Simulation summary

MgNb<sub>2</sub>O<sub>6</sub> (Pbcn); Boltzmann equation in r2SCAN; share of the lattice thermal conductivity that is tunnelling between modes at 600 K by the Boltzmann equation in r2SCAN: 26.68 %; ratio of the best direction's lattice thermal conductivity to the worst's at 600 K by the Boltzmann equation in r2SCAN: 1.59; lattice thermal conductivity in its worst direction at 600 K by the Boltzmann equation in r2SCAN: 2.72 W/(m K); mean width of the phonons, as a share of their frequency, at 600 K by the Boltzmann equation in r2SCAN: 3.90 %; mean lattice thermal conductivity in r2SCAN at 600 K: 3.33 W/(m K)